Simulation summary

[LAK with a full core hole on r2SCAN geometries] amorphous gallium zinc oxide with an atomic Ga:Zn ratio of 5:1, O atom (of a hydroxyl; neighbours Ga at 1.86 Å (which has 4 O), Ga at 1.90 Å (5 O); H at 0.983 Å; 0.98 Å from the defect) at interstitial H (charge +1; as a hydroxyl; nearest metals Ga at 2.4 Å, Ga at 2.6 Å, Ga at 2.6 Å, Ga at 2.8 Å and Ga at 3.4 Å) (remark: such values missed their lab check; a learned potential made the glass; includes a lasting rearrangement of the glass): shift of the onset of the O K-edge absorption (relative to the same atom without the defect) = 1.53 eV, shift of the centroid of the O K-edge absorption (relative to the same atom without the defect) = 0.99 eV
[r2SCAN with a full core hole] amorphous InGaZnO_x (In/Ga/Zn molar ratio 10/1/1), O atom (neighbours Ga at 1.89 Å (which has 3 O), In at 2.14 Å (5 O), In at 2.29 Å (5 O), In at 2.29 Å (6 O); 2.27 Å from the defect) at an O vacancy (charge 0; the missing O was bonded to 2 In and 1 Ga; nearest metals Ga at 1.5 Å, In at 1.6 Å, In at 2.3 Å, In at 3.2 Å and In at 3.5 Å) (remark: such values missed their lab check; a learned potential made the glass): shift of the onset of the O K-edge absorption (relative to the same atom without the defect) = -0.61 eV, shift of the centroid of the O K-edge absorption (relative to the same atom without the defect) = -0.31 eV
[r2SCAN with a full core hole] amorphous indium zinc oxide with an atomic In:Zn ratio of 2:1, O atom (of a hydroxyl; neighbours Zn at 2.06 Å (which has 4 O), In at 2.23 Å (6 O), In at 2.31 Å (6 O); H at 0.980 Å; 0.98 Å from the defect) at interstitial H (charge +1; as a hydroxyl; nearest metals In at 2.6 Å, Zn at 2.6 Å, In at 2.7 Å, In at 3.1 Å and In at 3.2 Å) (remark: such values missed their lab check; a learned potential made the glass; includes a lasting rearrangement of the glass): shift of the onset of the O K-edge absorption (relative to the same atom without the defect) = 1.74 eV, shift of the centroid of the O K-edge absorption (relative to the same atom without the defect) = 1.17 eV
[r2SCAN with half a core hole] amorphous In-Ga-Zn oxide (In:Ga:Zn = 3:2:1), O atom (neighbours Ga at 2.08 Å (which has 4 O), In at 2.09 Å (5 O), In at 2.14 Å (5 O), In at 2.50 Å (6 O); 2.47 Å from the defect) at an O vacancy (charge +2; the missing O was bonded to 1 In, 1 Ga and 1 Zn; nearest metals Ga at 2.2 Å, In at 2.5 Å, Zn at 2.6 Å, In at 3.1 Å and Ga at 3.5 Å) (remark: such values missed their lab check; a learned potential made the glass): shift of the onset of the O K-edge absorption (relative to the same atom without the defect) = 0.01 eV, shift of the centroid of the O K-edge absorption (relative to the same atom without the defect) = -0.13 eV
[r2SCAN with a full core hole] amorphous InGaZnO_x (In/Ga/Zn molar ratio 1/4/1), O atom (neighbours Ga at 1.86 Å (which has 4 O), Ga at 1.96 Å (3 O), In at 2.14 Å (6 O); 2.28 Å from the defect) at an O vacancy (charge 0; the missing O was bonded to 3 Ga; nearest metals Ga at 1.2 Å, Ga at 1.7 Å, Ga at 3.0 Å, Zn at 3.1 Å and Ga at 3.5 Å) (remark: such values missed their lab check; a learned potential made the glass): shift of the onset of the O K-edge absorption (relative to the same atom without the defect) = 0.13 eV, shift of the centroid of the O K-edge absorption (relative to the same atom without the defect) = -0.28 eV
[LAK with a full core hole on r2SCAN geometries] amorphous indium gallium oxide with an atomic In:Ga ratio of 1:2, O atom (neighbours Ga at 2.02 Å (which has 5 O), In at 2.07 Å (5 O), In at 2.11 Å (5 O), Ga at 2.20 Å (5 O); 2.73 Å from the defect) at an O vacancy (charge 0; the missing O was bonded to 2 In and 2 Ga; nearest metals Ga at 1.5 Å, In at 1.9 Å, In at 2.3 Å, Ga at 2.5 Å and Ga at 3.4 Å) (remark: such values missed their lab check; a learned potential made the glass): shift of the onset of the O K-edge absorption (relative to the same atom without the defect) = -0.23 eV, shift of the centroid of the O K-edge absorption (relative to the same atom without the defect) = -0.07 eV
[r2SCAN with half a core hole] amorphous indium zinc oxide with an atomic In:Zn ratio of 1:2, O atom (neighbours Zn at 1.92 Å (which has 3 O), Zn at 1.96 Å (4 O), Zn at 2.03 Å (4 O), Zn at 2.06 Å (5 O); 2.75 Å from the defect) at an O vacancy (charge +2; the missing O was bonded to 1 In and 3 Zn; nearest metals In at 2.3 Å, Zn at 2.4 Å, Zn at 2.5 Å, Zn at 2.7 Å and Zn at 3.3 Å) (remark: such values missed their lab check; a learned potential made the glass): shift of the onset of the O K-edge absorption (relative to the same atom without the defect) = -0.16 eV, shift of the centroid of the O K-edge absorption (relative to the same atom without the defect) = -0.13 eV
[r2SCAN with half a core hole] amorphous gallium zinc oxide with an atomic Ga:Zn ratio of 1:2, O atom (neighbours Ga at 1.96 Å (which has 4 O), Zn at 2.02 Å (4 O), Ga at 2.07 Å (4 O), Zn at 2.10 Å (4 O); 2.48 Å from the defect) at an O vacancy (charge +2; the missing O was bonded to 1 Ga and 3 Zn; nearest metals Ga at 2.1 Å, Zn at 2.3 Å, Zn at 2.4 Å, Zn at 2.5 Å and Zn at 3.2 Å) (remark: such values missed their lab check; a learned potential made the glass): shift of the onset of the O K-edge absorption (relative to the same atom without the defect) = -0.09 eV, shift of the centroid of the O K-edge absorption (relative to the same atom without the defect) = -0.29 eV